Simulation summary

r2SCAN+rVV10 run on monoclinic C₆H₆LiNO₄ (space group P2₁/c, no. 14) finished: closest O–H contact distance = 0.98 Å, closest C–H contact distance = 1.08 Å, closest C–O contact distance = 1.25 Å, closest O–N contact distance = 1.31 Å, distance between nearest carbon atoms = 1.37 Å, closest Li–O contact distance = 1.88 Å
HSE06 run on hexagonal lithium decahydrodecaborate (Li₂B₁₀H₁₀) (space group P6₄22, no. 181) finished: calculated E_gap = 6.01 eV
r2SCAN run on Mn2Pd3Pt3 (space group Pmmm) finished: mean Bader charge on manganese atoms = 1.06 e, mean Bader charge on palladium atoms = -0.18 e, mean Bader charge on platinum atoms = -0.52 e
r2SCAN run on tetragonal PtRu₂Y₅ (space group I4/mcm, no. 140), 99Ru Mössbauer spectrum finished: isomer shift (IS) at the Ru site relative to Ru metal = 0.24 mm/s, eQV_zz(Ru) = -0.15 mm/s, Vzz(Ru) = -1.87 ×10²¹ V/m², (Vxx − Vyy)/Vzz at the Ru site = 0.28
r2SCAN run on orthorhombic Cr₂NiPt₆ (space group Fmmm, no. 69) finished: elastic tensor component C11 = 338 GPa, elastic tensor component C12 = 166 GPa, elastic tensor component C13 = 197 GPa, elastic tensor component C22 = 322 GPa, elastic tensor component C23 = 172 GPa, elastic tensor component C33 = 337 GPa
r2SCAN+U run on TlMnPuCl6 (space group P-31c) finished: avg. Bader vol. (Tl) = 34.3 Å3, avg. Bader vol. (Mn) = 11.5 Å3, avg. Bader vol. (Pu) = 20.7 Å3, avg. Bader vol. (Cl) = 34.1 Å3
r2SCAN run on tetragonal BPd₂Pt₄Y₂ (space group I4/mmm, no. 139) finished: mean atomic volume = 16.3 Å^3/atom
r2SCAN run on monoclinic Li₂S₅Sr₂Zr (space group C2/m, no. 12) finished: per-atom electron population of the occupied Zr(4d) states = 2.5, per-atom electron population of the occupied S(3p) states = 5.2, centroid of the occupied S 3p PDOS (E_VBM = 0) = -1.87 eV